First-principles data

DFT (PBEsol) run on trigonal SnCuAg2 [P3m1], pressurized to 5 GPa finished: V/N = 16.7 Å³/atom